First-principles data

## monoclinic HgN2F2 (C2/m)
r2SCAN+rVV10 results
field gradient Vzz (Hg): 21.5 ×10²¹ V/m²
field gradient's asymmetry (Hg): 0.07
quadrupole coupling size (Hg): 202 MHz
highest NQR line (Hg): 101 MHz